Calculated properties

Within GGA-PBEsol, antipolar orthorhombic Pbca HfO$_2$ with a neodymium cation fraction of 6.25% and a compensating oxygen-vacancy concentration of 1.56% of O sites (lattice-matched to the polar phase's (111) plane under 0% biaxial strain, own minimum-energy orientation, cation disorder from a single Hf$_{30}$Nd$_2$O$_{63}$ SQS) (remark: not checked against measurements; 4f levels left out) is found to have a calculated band gap (counting any defect levels) of 3.57 eV.
Within GGA-PBEsol, zinc blende AlN with Sr on 25% of the cation sites and Sn on 25% of the cation sites (stress-free, one quasi-random Al24Sr12Sn12N48 cell) (remark: the same calculation in HSE06 missed its lab check) is found to have a calculated band gap (counting any defect levels) of 0.14 eV.
polar orthorhombic (Pca21) Hf$_{0.5}$Zr$_{0.5}$O$_2$ with Sr on 6.25% of the cation sites and compensating vacancies on 3.12% of the O sites ((111) film, equibiaxial strain 0%, one SQS realization (Hf$_{15}$Zr$_{15}$Sr$_2$O$_{62}$), lowest unconstrained path found for polarization switching in 32 f.u.) was studied in HSE06 on r²SCAN+rVV10 geometries, where its calculated band gap (at the transition state) equals 5.33 eV.
Within optB86b-vdW, AbC BaC-stacked HfSSe on HfS$_2$, with HfSSe ordered Se-Hf-S from the bottom (sites labeled bottom to top, uppercase for anions and lowercase for cations, strained to the same lattice parameter) (remark: not checked against measurements) is found to have a calculated band gap of 0.47 eV.
Within GGA-PBEsol, planar-constrained hexagonal h-AlN doped with Si on 6.25% of cation sites and charge-balanced by 2.08% cation vacancies (in-plane lattice fixed to that of wurtzite (0001) at -1% biaxial strain, one Al$_{44}$Si$_3$N$_{48}$ special quasirandom structure) (remark: the same calculation in HSE06 missed its lab check) is found to have a calculated band gap (counting any defect levels) of 3.25 eV.
perovskite BaZrO3 with 1 W for Zr and 1 Ba vacancy in 8 formula units (lowest arrangement found, stress-free, space group R3m) was studied in DD-PBE0 on r²SCAN+rVV10 geometries (remark: not checked against measurements), where its calculated band gap equals 4.11 eV.
wurtzite ZnO with 16.7% Li and 16.7% Al on the cation sublattice (zero stress, single Zn$_{32}$Li$_8$Al$_8$O$_{48}$ SQS, homogeneous polarization switching via the nonpolar h-BN-like phase) was studied in HSE06 on r²SCAN+rVV10 geometries, where its calculated band gap (at the transition state) equals 2.68 eV.
zinc blende ZnO with Li on 4.17% of the cation sites and compensating vacancies on 2.08% of the O sites (stress-free, one quasi-random Zn46Li2O47 cell) was studied in GGA-PBEsol (remark: the same calculation in HSE06 missed its lab check), where its calculated band gap (counting any defect levels) equals 0.67 eV.
Within rev-vdW-DF2, a bilayer of H-WSTe (Te-W-S from the bottom) on H-WSTe (S-W-Te from the bottom) in AbA BcB stacking (sites lettered from the bottom, anions in capitals) (remark: not checked against measurements) is found to have a calculated band gap of 1.08 eV.
polar orthorhombic (Pca21) HfO2 with Sc on 6.25% of the cation sites and compensating vacancies on 1.56% of the O sites ((111) film at -2% biaxial strain, one quasi-random Hf30Sc2O63 cell, lowest unconstrained path found for polarization reversal in 32 formula units) was studied in HSE06 on r²SCAN+rVV10 geometries, where its calculated band gap (at the transition state) equals 4.99 eV.
V/Li-substituted TiO$_2$ with the α-PbO$_2$ crystal structure (3 Ti-site V and 1 Ti-site Li per 16 f.u.) (stress-free P1 structure, lowest-energy arrangement identified) was studied in HSE06 on r²SCAN+rVV10 geometries (remark: not checked against measurements; the α-PbO2-type cell's phonons weren't tested), where its calculated band gap equals 3.59 eV.
antipolar orthorhombic (Pbca) HfO2 with Gd on 6.25% of the cation sites and compensating vacancies on 1.56% of the O sites (clamped to the polar phase's (111) plane at +2% biaxial strain, in its own lowest orientation, one quasi-random Hf30Gd2O63 cell) was studied in r²SCAN (remark: not checked against measurements; 4f levels left out), where its calculated band gap (counting any defect levels) equals 4.59 eV.